DFT results

rev-vdW-DF2 run on HfSSe [P2/m] finished: hole mass (harmonic mean over directions) = 0.260 m_e
GGA-PBE run on BaSrMn2O6 [P-6m2] (remark: not the ground state; doubtful) finished: hole mass (harmonic mean over directions) = 2.737 m_e
GGA-PBEsol run on tetragonal SrSnO3 [I4/mcm] (remark: doubtful) finished: hole mass (harmonic mean over directions) = 1.910 m_e
r²SCAN run on ordered PbZr0.5Ti0.5O3 [P4/mmm] finished: hole mass (harmonic mean over directions) = 0.463 m_e
PBEsol+D3 run on InGaS2 [R3m] finished: hole mass (harmonic mean over directions) = 0.273 m_e
LAK run on O2PtZn [P4/nmm], free-standing 2D crystal, number of layers: 1 finished: hole mass (harmonic mean over directions) = 1.321 m_e
GGA-PBEsol run on ordered In0.2Al0.2Ga0.6N [P2/m] (remark: doubtful) finished: hole mass (harmonic mean over directions) = 0.673 m_e
WC run on Al2BiO6Sc [R3] finished: hole mass (harmonic mean over directions) = 1.569 m_e
r²SCAN run on Al3AsGa3P5 [Cm] finished: hole mass (harmonic mean over directions) = 0.279 m_e, energy of mixing from GaAlAs2 and GaAlP2 in the Cm structure = 0.439 meV/atom
PBE+D3 run on Ga3Al5Sb3As5 [Cm] finished: hole mass (harmonic mean over directions) = 0.125 m_e
PBE+D3(BJ) run on PtS2Se2Sn [Pm], free-standing 2D crystal, number of layers: 1 finished: hole mass (harmonic mean over directions) = 0.401 m_e
GGA-PBEsol run on ordered Ga0.5Al0.5P0.5Sb0.5 [R3m] (remark: doubtful: the gap is so narrow that the bands may be inverted) finished: hole mass (harmonic mean over directions) = 0.130 m_e
GGA-PBEsol run on ordered Al0.4In0.4Ga0.2As [Pm] finished: hole mass (harmonic mean over directions) = 0.089 m_e, energy of mixing from In4GaAs5 and Al4GaAs5 in the R3m structure = 5.851 meV/atom
RPBE run on NbO10Ta2V [Amm2] (remark: doubtful) finished: hole mass (harmonic mean over directions) = 2.975 m_e
AM05 run on AlB2Ga2P5 [R3m] finished: hole mass (harmonic mean over directions) = 0.304 m_e
GGA-PBE run on La2LuO6Sc [P3m1] (remark: doubtful) finished: hole mass (harmonic mean over directions) = 2.267 m_e
mBJ run on thenardite (Na2SO4) [Fddd] (remark: doubtful) finished: hole mass (harmonic mean over directions) = 8.820 m_e
GGA-PBE run on GeHfO4 [Cmmm] finished: hole mass (harmonic mean over directions) = 1.772 m_e, shear modulus (Hill average) = 108.8 GPa, Young's modulus (Hill average) = 277.4 GPa, Poisson's ratio (Hill average) = 0.275, longitudinal speed of sound in a polycrystal = 6.747 km/s
GGA-PBE run on ordered RbTa0.5Nb0.5O3 [I4mm] (remark: doubtful) finished: hole mass (harmonic mean over directions) = 1.634 m_e
GGA-PBE run on ordered LiTa0.5Nb0.5O3 [C2] (remark: doubtful) finished: hole mass (harmonic mean over directions) = 1.503 m_e
GGA-PBEsol run on Ga3O6Sc [R3] finished: hole mass (harmonic mean over directions) = 1.843 m_e, energy of mixing from Sc2O3 and Ga2O3 in the R-3c structure = 24.19 meV/atom
GGA-PBEsol run on Al5As5GaP [Pm] finished: hole mass (harmonic mean over directions) = 0.337 m_e
RPBE run on AlInO3 [R3c] finished: hole mass (harmonic mean over directions) = 2.648 m_e
LDA run on ordered Ga0.2Al0.8P0.8As0.2 [R3m] finished: hole mass (harmonic mean over directions) = 0.309 m_e